Simulation summary

r2SCAN+rVV10 run on (111) slab in vacuum with 2 cation layers cleaved from bulk cubic HfO2 (space group P-43m), bare (remark: not checked against measurements; the film left that phase as it relaxed, and what it became depends on the search) finished: excess stress per surface in the direction of the 7.16 Å cell edge (positive values tensile) = 6.08 N/m, surface excess stress per side of the slab, at right angles to the 7.16 Å cell axis (negative if compressive) = 6.08 N/m, magnitude of the excess shear stress per face along the 7.16 Å cell edge = 0.01 N/m